Relaxed structures from a DFT study of a Si vacancy near the interface of pseudomorphic Ge on Si(001)

They can include metastable forms and reference structures, such as a clean host or a free molecule. Learned potentials proposed many of the starting structures, and made any amorphous part.

A periodic cell (Ge120Si119, charge +1, net moment 1 μB), relaxed in r2SCAN:
239
Lattice="12.174 0 0 0 12.174 0 0 0 33.8162" pbc="T T T"
Ge 7.914 0.602 0.706
Ge 11.567 1.82 0.707
Ge 3.046 3.037 0.706
Ge 6.698 4.255 0.706
Ge 10.351 5.472 0.705
Ge 1.827 6.689 0.706
Ge 5.478 7.906 0.705
Ge 9.131 9.123 0.705
Ge 0.608 10.34 0.706
Ge 4.26 11.558 0.706
Ge 3.652 1.211 2.171
Ge 7.306 2.429 2.17
Ge 10.959 3.647 2.171
Ge 2.437 4.864 2.171
Ge 6.088 6.082 2.171
Ge 9.741 7.298 2.17
Ge 1.217 8.515 2.171
Ge 4.869 9.732 2.17
Ge 8.522 10.949 2.17
Ge 0.001 12.167 2.17
Ge 1.827 0.602 3.625
Ge 5.479 1.82 3.624
Ge 9.133 3.038 3.624
Ge 0.613 4.254 3.626
Ge 4.264 5.473 3.627
Ge 7.915 6.689 3.625
Ge 11.566 7.905 3.627
Ge 3.043 9.123 3.626
Ge 6.695 10.339 3.624
Ge 10.348 11.557 3.624
Ge 9.741 1.211 5.086
Ge 1.22 2.428 5.09
Ge 4.873 3.647 5.09
Ge 8.524 4.863 5.09
Ge 0.004 6.08 5.091
Ge 3.653 7.299 5.091
Ge 7.306 8.516 5.089
Ge 10.956 9.732 5.089
Ge 2.435 10.95 5.09
Ge 6.086 12.167 5.086
Ge 7.914 0.601 6.539
Ge 11.566 1.82 6.544
Ge 3.048 3.037 6.545
Ge 6.701 4.254 6.547
Ge 10.352 5.47 6.546
Ge 1.829 6.689 6.55
Ge 5.481 7.908 6.546
Ge 9.13 9.123 6.548
Ge 0.607 10.339 6.545
Ge 4.262 11.557 6.544
Ge 3.657 1.211 8.01
Ge 7.309 2.424 8.01
Ge 10.958 3.644 8.014
Ge 2.439 4.861 8.014
Ge 6.089 6.081 8.011
Ge 9.744 7.297 8.01
Ge 1.219 8.517 8.014
Ge 4.873 9.734 8.013
Ge 8.52 10.954 8.01
Ge 12.17 12.167 8.01
Ge 1.827 0.601 9.458
Ge 5.489 1.809 9.468
Ge 9.133 3.031 9.471
Ge 0.61 4.255 9.469
Ge 4.267 5.467 9.471
Ge 7.917 6.688 9.467
Ge 11.566 7.91 9.471
Ge 3.048 9.122 9.47
Ge 6.698 10.345 9.472
Ge 10.341 11.567 9.469
Ge 1.217 2.421 10.927
Ge 4.882 3.635 10.929
Ge 8.514 4.86 10.931
Ge 0.007 6.084 10.934
Ge 3.653 7.294 10.934
Ge 7.319 8.517 10.931
Ge 10.949 9.742 10.928
Ge 2.438 10.956 10.927
Ge 9.739 1.214 10.951
Ge 6.089 12.163 10.951
Ge 7.915 0.601 12.416
Ge 11.574 1.827 12.4
Ge 3.055 3.007 12.372
Ge 6.694 4.25 12.403
Ge 10.345 5.473 12.384
Ge 1.83 6.688 12.4
Ge 5.489 7.904 12.385
Ge 9.139 9.126 12.404
Ge 0.602 10.37 12.373
Ge 4.257 11.55 12.4
Ge 2.46 4.83 13.824
Ge 1.199 8.546 13.824
Ge 0.001 0.002 13.87
Ge 3.654 1.201 13.87
Ge 7.309 2.437 13.879
Ge 10.97 3.667 13.857
Ge 6.088 6.089 13.858
Ge 9.745 7.287 13.859
Ge 4.862 9.711 13.856
Ge 8.521 10.939 13.879
Ge 1.828 0.602 15.339
Ge 5.47 1.842 15.333
Ge 9.158 3.043 15.324
Ge 0.633 4.296 15.312
Ge 4.232 5.518 15.316
Ge 7.917 6.688 15.326
Ge 11.601 7.86 15.316
Ge 3.026 9.082 15.311
Ge 6.673 10.333 15.325
Ge 10.361 11.534 15.334
Ge 6.068 -0.001 16.782
Ge 9.761 1.203 16.782
Ge 1.25 2.47 16.782
Ge 4.889 3.706 16.78
Ge 8.653 4.905 16.785
Ge 0.412 6.205 16.82
Ge 3.246 7.173 16.819
Ge 7.178 8.472 16.785
Ge 10.941 9.671 16.78
Ge 2.405 10.907 16.782
Si 10.578 5.517 18.15
Si 5.254 7.861 18.15
Si 7.915 0.601 18.173
Si 11.616 1.766 18.177
Si 3.006 3.26 18.206
Si 6.758 4.299 18.17
Si 9.074 9.077 18.17
Si 0.651 10.116 18.207
Si 4.215 11.611 18.177
Si 3.616 1.324 19.509
Si 7.316 2.446 19.516
Si 11.012 3.632 19.518
Si 2.332 5.196 19.547
Si 6.055 6.104 19.52
Si 9.775 7.272 19.52
Si 1.325 8.177 19.544
Si 4.818 9.745 19.518
Si 8.514 10.931 19.516
Si 0.039 12.053 19.508
Si 1.828 0.602 20.87
Si 5.473 1.842 20.869
Si 9.152 3.048 20.865
Si 0.628 4.283 20.9
Si 4.239 5.498 20.9
Si 7.915 6.689 20.862
Si 11.592 7.879 20.899
Si 3.028 9.093 20.899
Si 6.678 10.329 20.866
Si 10.358 11.534 20.869
Si 9.752 1.207 22.218
Si 1.224 2.429 22.238
Si 4.856 3.652 22.242
Si 8.516 4.863 22.233
Si 7.313 8.514 22.233
Si 10.973 9.725 22.242
Si 2.431 10.948 22.237
Si 6.078 12.17 22.218
Si 12.147 6.067 22.287
Si 3.682 7.311 22.287
Si 7.915 0.602 23.575
Si 11.565 1.823 23.594
Si 3.043 3.031 23.606
Si 6.691 4.256 23.596
Si 10.322 5.466 23.627
Si 1.827 6.689 23.612
Si 5.507 7.912 23.627
Si 9.139 9.121 23.595
Si 0.613 10.347 23.606
Si 4.265 11.554 23.593
Si 7.305 2.423 24.949
Si 8.524 10.955 24.949
Si 0 0 24.961
Si 3.654 1.204 24.961
Si 10.947 3.637 24.968
Si 2.434 4.86 24.967
Si 6.098 6.076 24.973
Si 9.73 7.301 24.974
Si 1.22 8.518 24.967
Si 4.881 9.74 24.969
Si 1.827 0.602 26.322
Si 5.482 1.815 26.317
Si 9.123 3.029 26.324
Si 0.605 4.252 26.323
Si 4.263 5.469 26.324
Si 7.914 6.689 26.338
Si 11.565 7.909 26.324
Si 3.049 9.126 26.323
Si 6.705 10.349 26.324
Si 10.346 11.562 26.318
Si 9.736 1.208 27.686
Si 1.218 2.428 27.683
Si 4.873 3.642 27.681
Si 8.524 4.859 27.688
Si -0.001 6.08 27.682
Si 3.654 7.298 27.682
Si 7.303 8.52 27.688
Si 10.954 9.736 27.681
Si 2.436 10.95 27.683
Si 6.091 12.171 27.686
Si 7.914 0.602 29.049
Si 11.565 1.818 29.043
Si 3.046 3.036 29.041
Si 6.697 4.252 29.044
Si 10.35 5.469 29.045
Si 1.827 6.689 29.041
Si 5.477 7.909 29.045
Si 9.131 9.126 29.045
Si 0.608 10.342 29.041
Si 4.262 11.56 29.043
Si 3.653 1.211 30.404
Si 7.306 2.429 30.407
Si 10.959 3.645 30.405
Si 2.437 4.863 30.401
Si 6.088 6.081 30.402
Si 9.74 7.298 30.403
Si 1.216 8.515 30.401
Si 4.868 9.734 30.405
Si 8.522 10.949 30.407
Si 0 12.167 30.404
Si 1.827 0.602 31.764
Si 5.479 1.819 31.766
Si 9.133 3.037 31.766
Si 0.612 4.253 31.764
Si 4.262 5.472 31.763
Si 7.914 6.689 31.763
Si 11.566 7.906 31.763
Si 3.042 9.124 31.763
Si 6.695 10.34 31.766
Si 10.349 11.558 31.766
Si 9.74 1.211 33.121
Si 1.219 2.429 33.12
Si 4.87 3.647 33.12
Si 8.523 4.864 33.12
Si 0.002 6.08 33.118
Si 3.652 7.298 33.119
Si 7.304 8.514 33.12
Si 10.957 9.732 33.12
Si 2.434 10.95 33.12
Si 6.087 12.167 33.121

A periodic cell (Ge120Si119, charge +2), relaxed in r2SCAN:
239
Lattice="12.174 0 0 0 12.174 0 0 0 33.8162" pbc="T T T"
Ge 7.914 0.61 0.699
Ge 11.564 1.828 0.698
Ge 3.043 3.045 0.698
Ge 6.693 4.262 0.699
Ge 10.342 5.478 0.7
Ge 1.823 6.696 0.701
Ge 5.478 7.915 0.7
Ge 9.129 9.13 0.7
Ge 0.61 10.35 0.701
Ge 4.265 11.568 0.7
Ge -0.001 0.002 2.162
Ge 3.653 1.22 2.162
Ge 7.303 2.436 2.162
Ge 10.953 3.652 2.163
Ge 2.433 4.869 2.164
Ge 6.086 6.088 2.165
Ge 9.736 7.304 2.166
Ge 1.216 8.522 2.166
Ge 4.87 9.741 2.165
Ge 8.52 10.956 2.163
Ge 1.828 0.611 3.628
Ge 5.479 1.827 3.63
Ge 9.126 3.044 3.63
Ge 0.604 4.26 3.629
Ge 4.258 5.477 3.632
Ge 7.91 6.696 3.637
Ge 11.563 7.913 3.635
Ge 3.044 9.131 3.635
Ge 6.697 10.348 3.637
Ge 10.349 11.568 3.631
Ge 6.088 0.003 5.091
Ge 9.736 1.219 5.09
Ge 1.216 2.435 5.087
Ge 4.869 3.651 5.091
Ge 8.517 4.867 5.093
Ge 12.169 6.083 5.091
Ge 3.65 7.302 5.093
Ge 7.302 8.521 5.1
Ge 10.955 9.742 5.091
Ge 2.437 10.96 5.09
Ge 7.914 0.612 6.568
Ge 11.564 1.829 6.559
Ge 3.041 3.04 6.56
Ge 6.691 4.257 6.569
Ge 10.341 5.476 6.567
Ge 1.821 6.691 6.566
Ge 5.474 7.905 6.576
Ge 9.132 9.137 6.575
Ge 0.611 10.351 6.565
Ge 4.264 11.567 6.566
Ge 0.001 0.007 8.019
Ge 3.652 1.218 8.024
Ge 7.302 2.434 8.032
Ge 10.953 3.649 8.024
Ge 2.429 4.861 8.021
Ge 6.077 6.074 8.036
Ge 9.733 7.303 8.026
Ge 1.216 8.521 8.02
Ge 4.872 9.74 8.025
Ge 8.527 10.968 8.034
Ge 1.825 0.611 9.498
Ge 5.474 1.824 9.504
Ge 9.131 3.042 9.503
Ge 0.605 4.256 9.498
Ge 4.245 5.458 9.512
Ge 7.906 6.693 9.507
Ge 11.563 7.912 9.498
Ge 3.043 9.129 9.498
Ge 6.7 10.349 9.507
Ge 10.359 11.582 9.51
Ge 6.091 0.001 10.964
Ge 9.758 1.234 10.979
Ge 1.215 2.433 10.964
Ge 4.845 3.629 10.981
Ge 8.515 4.865 10.963
Ge 0 6.083 10.953
Ge 3.644 7.299 10.954
Ge 7.303 8.521 10.967
Ge 10.962 9.743 10.953
Ge 2.43 10.958 10.952
Ge 7.925 0.607 12.428
Ge 6.682 4.256 12.426
Ge 10.354 5.47 12.427
Ge 1.821 6.695 12.433
Ge 5.463 7.915 12.435
Ge 9.142 9.126 12.435
Ge 0.611 10.345 12.434
Ge 4.25 11.57 12.428
Ge 11.584 1.851 12.47
Ge 3.019 3.009 12.472
Ge 3.612 1.166 13.944
Ge 7.302 2.432 13.877
Ge 10.988 3.693 13.938
Ge 2.427 4.871 13.899
Ge 6.076 6.086 13.883
Ge 9.765 7.296 13.886
Ge 1.216 8.52 13.899
Ge 4.839 9.745 13.887
Ge 8.532 10.952 13.887
Ge 0.004 12.167 13.901
Ge 5.474 1.818 15.337
Ge 9.131 3.047 15.337
Ge 7.926 6.686 15.321
Ge 6.679 10.355 15.321
Ge 1.786 0.515 15.449
Ge 0.642 4.335 15.436
Ge 4.253 5.474 15.36
Ge 11.582 7.904 15.39
Ge 3.023 9.133 15.392
Ge 10.357 11.561 15.367
Ge 7.3 8.521 16.743
Ge 9.723 1.218 16.8
Ge 1.216 2.43 16.818
Ge 4.883 3.648 16.799
Ge 8.552 4.878 16.794
Ge 3.645 7.301 16.84
Ge 10.965 9.732 16.849
Ge 6.052 12.162 16.795
Ge 0.126 6.212 16.98
Ge 2.299 10.809 17.001
Si 7.887 0.603 18.192
Si 11.557 1.801 18.197
Si 3.051 3.06 18.195
Si 6.718 4.266 18.191
Si 10.381 5.498 18.206
Si 5.514 7.911 18.166
Si 9.087 9.131 18.164
Si 4.225 11.541 18.209
Si 1.953 6.969 18.502
Si 0.466 10.038 18.547
Si 3.639 1.219 19.546
Si 7.303 2.436 19.542
Si 10.969 3.649 19.545
Si 2.47 4.912 19.548
Si 6.111 6.093 19.535
Si 9.744 7.341 19.523
Si 4.866 9.706 19.528
Si 8.498 10.953 19.535
Si 12.139 12.126 19.555
Si 11.665 8.166 20.615
Si 2.951 8.915 20.644
Si 1.804 0.586 20.882
Si 5.477 1.814 20.893
Si 9.13 3.061 20.893
Si 0.63 4.292 20.878
Si 4.306 5.445 20.912
Si 7.931 6.713 20.898
Si 6.68 10.336 20.9
Si 10.299 11.608 20.916
Si 0.048 6.247 22.076
Si 2.393 10.819 22.094
Si 1.217 2.441 22.236
Si 8.537 4.891 22.243
Si 3.663 7.295 22.204
Si 7.305 8.524 22.25
Si 10.947 9.76 22.204
Si 6.073 12.159 22.244
Si 9.711 1.25 22.266
Si 4.897 3.629 22.263
Si 10.403 5.56 23.51
Si 4.213 11.498 23.521
Si 7.893 0.613 23.611
Si 11.565 1.842 23.594
Si 3.044 3.037 23.594
Si 6.716 4.264 23.61
Si 1.827 6.713 23.553
Si 5.475 7.918 23.588
Si 9.137 9.131 23.587
Si 0.608 10.341 23.556
Si 0.01 0 24.931
Si 3.634 1.175 24.91
Si 10.978 3.708 24.904
Si 2.424 4.879 24.928
Si 6.082 6.091 24.948
Si 9.751 7.313 24.94
Si 1.217 8.526 24.933
Si 4.859 9.736 24.942
Si 8.528 10.959 24.948
Si 7.305 2.439 24.967
Si 1.825 0.604 26.302
Si 5.461 1.807 26.288
Si 9.151 3.072 26.284
Si 0.611 4.273 26.301
Si 4.249 5.483 26.297
Si 7.917 6.701 26.298
Si 11.572 7.92 26.305
Si 3.037 9.13 26.305
Si 6.694 10.349 26.299
Si 10.36 11.568 26.298
Si 9.755 1.234 27.646
Si 4.853 3.644 27.648
Si 6.087 0 27.662
Si 1.217 2.439 27.657
Si 8.522 4.876 27.662
Si 0 6.094 27.668
Si 3.647 7.306 27.666
Si 7.304 8.524 27.661
Si 10.961 9.744 27.666
Si 2.434 10.956 27.668
Si 7.922 0.62 29.009
Si 11.57 1.831 29.024
Si 3.039 3.045 29.025
Si 6.687 4.256 29.009
Si 10.346 5.484 29.027
Si 1.824 6.698 29.032
Si 5.478 7.913 29.023
Si 9.131 9.135 29.023
Si 0.61 10.351 29.031
Si 4.263 11.565 29.027
Si 0.002 0.005 30.389
Si 3.652 1.219 30.386
Si 7.304 2.437 30.378
Si 10.956 3.656 30.386
Si 2.432 4.87 30.389
Si 6.082 6.082 30.379
Si 9.737 7.309 30.388
Si 1.217 8.524 30.393
Si 4.871 9.739 30.387
Si 8.525 10.966 30.379
Si 5.48 1.828 31.747
Si 9.128 3.046 31.747
Si 7.908 6.694 31.746
Si 6.7 10.353 31.746
Si 10.349 11.569 31.75
Si 1.829 0.612 31.752
Si 0.605 4.263 31.752
Si 4.259 5.479 31.75
Si 11.563 7.915 31.754
Si 3.045 9.132 31.754
Si 6.088 0.002 33.105
Si 9.738 1.22 33.105
Si 1.216 2.437 33.108
Si 4.87 3.653 33.106
Si 8.518 4.87 33.106
Si 12.17 6.088 33.11
Si 3.651 7.304 33.109
Si 7.303 8.523 33.103
Si 10.955 9.742 33.109
Si 2.436 10.959 33.109

A periodic cell (Ge120Si119, charge -1, net moment 1 μB), relaxed in r2SCAN:
239
Lattice="12.174 0 0 0 12.174 0 0 0 33.8162" pbc="T T T"
Ge 7.913 0.601 0.708
Ge 11.566 1.819 0.709
Ge 3.043 3.037 0.708
Ge 6.695 4.254 0.708
Ge 10.348 5.471 0.708
Ge 1.826 6.688 0.709
Ge 5.478 7.906 0.708
Ge 9.131 9.122 0.709
Ge 0.609 10.339 0.708
Ge 4.261 11.557 0.709
Ge 3.652 1.211 2.172
Ge 7.304 2.428 2.172
Ge 10.957 3.645 2.173
Ge 2.435 4.863 2.174
Ge 6.087 6.081 2.173
Ge 9.74 7.296 2.173
Ge 1.217 8.514 2.174
Ge 4.87 9.731 2.173
Ge 8.523 10.949 2.172
Ge 0.001 12.166 2.172
Ge 1.826 0.601 3.631
Ge 5.478 1.82 3.63
Ge 9.13 3.037 3.63
Ge 0.609 4.254 3.631
Ge 4.262 5.473 3.632
Ge 7.913 6.688 3.631
Ge 11.565 7.904 3.632
Ge 3.044 9.123 3.631
Ge 6.697 10.34 3.63
Ge 10.349 11.557 3.63
Ge 9.741 1.21 5.088
Ge 1.218 2.427 5.092
Ge 4.872 3.647 5.092
Ge 8.521 4.862 5.092
Ge 0.001 6.078 5.094
Ge 3.652 7.298 5.095
Ge 7.306 8.515 5.092
Ge 10.955 9.73 5.092
Ge 2.435 10.949 5.092
Ge 6.086 12.166 5.088
Ge 7.913 0.601 6.545
Ge 3.045 3.039 6.55
Ge 0.607 10.338 6.55
Ge 11.565 1.82 6.551
Ge 6.697 4.254 6.554
Ge 10.347 5.469 6.552
Ge 1.826 6.688 6.555
Ge 5.48 7.908 6.552
Ge 9.13 9.123 6.554
Ge 4.262 11.557 6.551
Ge 3.656 1.212 8.007
Ge 7.308 2.423 8.011
Ge 10.954 3.644 8.016
Ge 2.435 4.861 8.016
Ge 6.087 6.081 8.014
Ge 9.741 7.296 8.014
Ge 1.218 8.516 8.016
Ge 4.873 9.733 8.016
Ge 8.519 10.954 8.011
Ge 12.171 12.165 8.007
Ge 1.826 0.601 9.458
Ge 5.486 1.808 9.47
Ge 9.129 3.033 9.479
Ge 0.606 4.256 9.475
Ge 4.263 5.469 9.475
Ge 7.914 6.688 9.475
Ge 11.565 7.907 9.475
Ge 3.047 9.121 9.475
Ge 6.698 10.344 9.479
Ge 10.341 11.569 9.47
Ge 9.742 1.214 10.95
Ge 1.214 2.418 10.922
Ge 4.879 3.634 10.924
Ge 8.514 4.86 10.938
Ge 0.004 6.085 10.938
Ge 3.649 7.292 10.938
Ge 7.314 8.516 10.938
Ge 10.949 9.743 10.924
Ge 2.439 10.959 10.922
Ge 6.086 12.163 10.949
Ge 7.913 0.601 12.412
Ge 11.573 1.833 12.406
Ge 3.052 3.006 12.367
Ge 6.689 4.25 12.405
Ge 10.343 5.476 12.396
Ge 1.827 6.689 12.409
Ge 5.484 7.9 12.396
Ge 9.139 9.126 12.405
Ge 0.601 10.371 12.367
Ge 4.255 11.545 12.406
Ge 2.458 4.822 13.821
Ge 1.196 8.555 13.82
Ge 0 0.001 13.863
Ge 3.653 1.202 13.863
Ge 7.314 2.436 13.874
Ge 10.982 3.673 13.867
Ge 6.08 6.08 13.867
Ge 9.748 7.296 13.868
Ge 4.846 9.705 13.866
Ge 8.514 10.94 13.873
Ge 1.827 0.601 15.334
Ge 5.476 1.833 15.327
Ge 9.16 3.053 15.324
Ge 0.644 4.312 15.332
Ge 4.225 5.503 15.325
Ge 7.914 6.688 15.328
Ge 11.604 7.873 15.325
Ge 3.01 9.065 15.33
Ge 6.667 10.324 15.324
Ge 10.351 11.543 15.326
Ge 9.76 1.213 16.779
Ge 1.261 2.466 16.778
Ge 4.897 3.684 16.778
Ge 8.672 4.915 16.791
Ge 0.457 6.242 16.833
Ge 3.198 7.135 16.829
Ge 7.155 8.461 16.791
Ge 10.93 9.693 16.777
Ge 2.392 10.91 16.778
Ge 6.067 12.163 16.778
Si 7.913 0.601 18.168
Si 11.606 1.81 18.173
Si 3.041 3.169 18.223
Si 6.767 4.291 18.164
Si 10.602 5.55 18.156
Si 5.225 7.826 18.155
Si 9.059 9.084 18.164
Si 0.611 10.206 18.222
Si 4.221 11.565 18.173
Si 3.636 1.259 19.506
Si 7.32 2.441 19.516
Si 11.021 3.664 19.52
Si 2.377 5.1 19.47
Si 6.049 6.081 19.523
Si 9.777 7.295 19.523
Si 1.273 8.274 19.469
Si 4.805 9.712 19.519
Si 8.506 10.934 19.516
Si 0.016 12.116 19.506
Si 1.826 0.6 20.876
Si 5.476 1.829 20.869
Si 9.158 3.054 20.859
Si 0.67 4.277 20.876
Si 4.224 5.453 20.881
Si 7.913 6.688 20.851
Si 11.602 7.922 20.882
Si 2.981 9.098 20.875
Si 6.667 10.321 20.859
Si 10.35 11.546 20.869
Si 9.748 1.213 22.22
Si 1.221 2.432 22.235
Si 4.866 3.644 22.243
Si 8.517 4.865 22.227
Si 12.166 6.077 22.24
Si 3.66 7.297 22.24
Si 7.309 8.51 22.227
Si 10.96 9.731 22.243
Si 2.43 10.942 22.234
Si 6.078 12.162 22.22
Si 7.913 0.6 23.576
Si 11.568 1.818 23.593
Si 3.045 3.027 23.602
Si 6.696 4.248 23.595
Si 10.342 5.472 23.596
Si 1.826 6.688 23.595
Si 5.484 7.903 23.596
Si 9.13 9.127 23.595
Si 0.607 10.348 23.602
Si 4.257 11.557 23.592
Si 3.655 1.205 24.962
Si 7.308 2.422 24.952
Si 10.951 3.642 24.954
Si 2.434 4.861 24.956
Si 6.091 6.077 24.957
Si 9.735 7.298 24.957
Si 1.218 8.514 24.956
Si 4.875 9.733 24.954
Si 8.518 10.954 24.952
Si 12.171 12.17 24.962
Si 1.826 0.601 26.32
Si 5.482 1.817 26.318
Si 9.13 3.03 26.318
Si 0.606 4.252 26.314
Si 4.262 5.469 26.315
Si 7.913 6.688 26.32
Si 11.565 7.906 26.316
Si 3.046 9.123 26.314
Si 6.696 10.345 26.318
Si 10.345 11.558 26.318
Si 9.739 1.208 27.682
Si 1.217 2.428 27.679
Si 4.872 3.645 27.678
Si 8.522 4.859 27.678
Si 12.173 6.078 27.676
Si 3.654 7.297 27.676
Si 7.304 8.516 27.678
Si 10.954 9.731 27.678
Si 2.435 10.947 27.679
Si 6.087 12.168 27.682
Si 7.913 0.601 29.043
Si 11.566 1.817 29.041
Si 3.045 3.036 29.038
Si 6.697 4.253 29.041
Si 10.348 5.469 29.039
Si 1.826 6.688 29.037
Si 5.478 7.907 29.039
Si 9.13 9.122 29.041
Si 0.608 10.339 29.038
Si 4.26 11.558 29.041
Si 3.652 1.211 30.402
Si 7.304 2.428 30.403
Si 10.957 3.644 30.402
Si 2.436 4.863 30.4
Si 6.088 6.08 30.401
Si 9.739 7.295 30.401
Si 1.217 8.513 30.4
Si 4.869 9.732 30.402
Si 8.522 10.948 30.403
Si 0.001 12.165 30.402
Si 1.826 0.601 31.764
Si 5.478 1.819 31.764
Si 9.131 3.036 31.764
Si 0.61 4.253 31.762
Si 4.261 5.472 31.762
Si 7.913 6.688 31.764
Si 11.565 7.905 31.762
Si 3.043 9.123 31.762
Si 6.695 10.34 31.764
Si 10.349 11.557 31.764
Si 9.74 1.21 33.12
Si 1.217 2.428 33.12
Si 4.869 3.646 33.12
Si 8.522 4.862 33.12
Si 0.001 6.079 33.12
Si 3.652 7.297 33.12
Si 7.305 8.514 33.12
Si 10.957 9.731 33.12
Si 2.435 10.949 33.12
Si 6.087 12.166 33.12
